Computed values

Q: What does PBEsol on HSE06 geometries give for interstitial H (charge +1; 0.1 Å into the amorphous SiO2 from the interface; nearest its centre are H at 0.0 Å, N at 1.0 Å and Si at 2.3 Å) in a stack of SiO2/4H-SiC(11-20) structure after nitridation (remark: atoms' shifts narrowly missed their lab check; one small model of the interface)?
A: The initial-state N 1s binding-energy shift caused by the defect (one atom 1.0 Å from the defect's centre) is 2.45 eV, the initial-state Si 2p binding-energy shift caused by the defect (one atom 2.3 Å from the defect's centre) is 0.88 eV, the initial-state O 1s binding-energy shift caused by the defect (one atom 2.3 Å from the defect's centre) is 0.75 eV, the initial-state Si 2p binding-energy shift caused by the defect (one atom 2.4 Å from the defect's centre, the lower in value of 2 sorts there) is 0.85 eV, the initial-state Si 2p binding-energy shift caused by the defect (one atom 2.4 Å from the defect's centre, the higher in value of 2 sorts there) is 0.96 eV and the initial-state O 1s binding-energy shift caused by the defect (one atom 2.5 Å from the defect's centre) is 0.76 eV.

Q: What does PBEsol on HSE06 geometries give for an N dangling bond (backed by two Si) (charge 0; spin moment 1 μB; 3.4 Å into the amorphous Si3N4 from the interface at the N face (000-1) of Al0.25Ga0.75N; nearest its centre are N at 0.0 Å, Si at 1.7 Å and Si at 1.8 Å) in a stack of Si3N4 on polar-face Al0.25Ga0.75N (remark: atoms' shifts narrowly missed their lab check; one small model of the interface)?
A: The initial-state N 1s binding-energy shift caused by the defect (one atom 0.0 Å from the defect's centre) is 0.21 eV, the initial-state Si 2p binding-energy shift caused by the defect (one atom 1.7 Å from the defect's centre) is -0.15 eV, the initial-state Si 2p binding-energy shift caused by the defect (one atom 1.8 Å from the defect's centre) is -0.15 eV, the initial-state N 1s binding-energy shift caused by the defect (one atom 2.6 Å from the defect's centre, the lower in value of 2 sorts there) is -0.06 eV, the initial-state N 1s binding-energy shift caused by the defect (one atom 2.6 Å from the defect's centre, the higher in value of 2 sorts there) is 0.36 eV and the initial-state N 1s binding-energy shift caused by the defect (mean over 2 atoms 2.7 Å from the defect's centre) is 0.09 eV.

Task: estimate the PBEsol on HSE06 geometries result for a Si dangling bond (backed by three N) with B in place of the Si (charge -2; 6.6 Å into the amorphous Si3N4 from the interface; nearest its centre are B at 0.0 Å, N at 1.5 Å and N at 1.5 Å) in a stack of SiO2 on the Si3N4 substrate (remark: atoms' shifts narrowly missed their lab check; one small model of the interface; its carriers may lie in a trap of the stack's own).
Answer: initial-state N 1s binding-energy shift caused by the defect (one atom 1.5 Å from the defect's centre, the 3rd highest in value of 3 sorts there) -1.08 eV, initial-state N 1s binding-energy shift caused by the defect (one atom 1.5 Å from the defect's centre, the 2nd highest in value of 3 sorts there) -0.81 eV, initial-state N 1s binding-energy shift caused by the defect (one atom 1.5 Å from the defect's centre, the highest in value of 3 sorts there) -0.66 eV, initial-state N 1s binding-energy shift caused by the defect (one atom 2.4 Å from the defect's centre) -0.89 eV, initial-state Si 2p binding-energy shift caused by the defect (one atom 2.6 Å from the defect's centre) -1.03 eV and initial-state Si 2p binding-energy shift caused by the defect (one atom 2.8 Å from the defect's centre, the 4th highest in value of 4 sorts there) -1.54 eV

Task: estimate the PBEsol on r2SCAN geometries result for F on O's site (2.0 Å into the amorphous HfO2 from the electrode's outer plane; nearest its centre are F at 0.0 Å, Hf at 2.1 Å and Hf at 2.1 Å) in a stack of amorphous HfO2 capacitor with TiN(001) electrodes (remark: atoms' shifts narrowly missed their lab check; one small model of the interface; the stack has a lower, rebuilt form).
Answer: initial-state N 1s binding-energy shift caused by the defect (one atom 2.9 Å from the defect's centre, the higher in value of 2 sorts there) 0.10 eV, initial-state O 1s binding-energy shift caused by the defect (one atom 2.9 Å from the defect's centre) 0.10 eV, initial-state N 1s binding-energy shift caused by the defect (one atom 3.0 Å from the defect's centre) 0.04 eV, initial-state O 1s binding-energy shift caused by the defect (one atom 3.0 Å from the defect's centre) 0.14 eV, initial-state O 1s binding-energy shift caused by the defect (mean over 2 atoms 3.1 Å from the defect's centre) 0.09 eV and initial-state O 1s binding-energy shift caused by the defect (one atom 3.3 Å from the defect's centre) 0.07 eV